Computed values

formula & space group & system & functional & result \\
\hline
Ir2NiPtSi4 & Pm & - & r2SCAN & calculated Eg 0.00 eV \\
ordered Cd0.8Hg0.2Te & I-4 & -1% isotropic strain within the (001) plane & PBEsol & strain energy 0.880 meV atom⁻¹; average in-plane stress (tensile positive) -0.412 GPa \\
Al5Cu3Ni2 & P4/mmm & +1.5% shear, axes [001] and [100] & EAM (force field) & shear stress τ 0.800 GPa \\
GeZrO3 & Pm-3m & on the lattice of SnZrO3 & PBE0 & calculated Eg 3.14 eV \\